DFT results

[TM] ordered PtIn₀.₂Al₀.₈ (space group #123): cell volume per atom = 14.9 Å³/atom